Calculations on an unsupported (110) slab of rutile TiO$_{2}$ (space group P42/mnm) containing 6 cation layers (2×1 lateral cell (38 Å²), no adsorbates, 1 substitutional Ba at Ti sites and 1 V_O, dopants in the subsurface cation layer) with PBEsol on r2SCAN+rVV10 geometries (remark: the same calculation in r2SCAN+rVV10 missed its lab check) yield an E$_{seg}$ for Ba from the film centre, negative if favourable of -0.729 eV per Ba.